When Ag₂PbS₄Sr (space group I4̄2m) is calculated with r2SCAN, the mean atomic volume is 23.7 Å³ per atom.
When Be2Zn3CdS4Te2 (space group P1) is calculated with r2SCAN+SOC, the mean atomic volume is 21.3 Å³ per atom.